DFT results

Formula; Space group; System; Functional; Remark; Surface energy [J m-2]
orthorhombic TaNbCo; Fmmm; (110)-oriented surface, 4.3 Å film; HSE12; doubtful: it includes the strain energy of another functional's geometry; 2.89
tetragonal TiTaCo2; P4/mmm; (110)-oriented surface, 4.0 Å film; EAM (force field); -; 1.98
orthorhombic ZrCuSn; Pnma; (010)-oriented surface, 6.5 Å film; DFT-LDA; doubtful: it includes the strain energy of another functional's geometry; 1.91
tetragonal InAl2NP2; I-4m2; (100)-oriented surface, 3.7 Å film; MACE-MPA-0+D3(BJ) (machine-learned potential); -; 0.90
tetragonal ScAgTe2; P-42_1m; (101)-oriented surface, 15.1 Å film; PET-OMat-S (machine-learned potential); -; 0.35
tetragonal Cs3PtO4; I4/mmm; (100)-oriented surface, 6.7 Å film; GGA-PBEsol; -; 0.35
orthorhombic Zr2TiN; Immm; (100)-oriented surface, 9.9 Å film; GGA-PBEsol; -; 2.40
orthorhombic Ca2Ir2Ni; Immm; (100)-oriented surface, 4.3 Å film; PET-OMat-S (machine-learned potential); -; 1.15
tetragonal LaSc2Ni; P4/mmm; (110)-oriented surface, 9.2 Å film; SevenNet-l3i5 (machine-learned potential); -; 0.59
tetragonal Mg5Sc3; I4/mmm; (100)-oriented surface, 12.6 Å film; GGA-PBEsol; -; 1.08
CoNi2Cu2; P-3m1; (0001) surface, 10.2 Å film; PET-OMat-S (machine-learned potential); -; 1.40
orthorhombic V11Co; Immm; (001)-oriented surface, 18.4 Å film; MEAM (force field); -; 2.58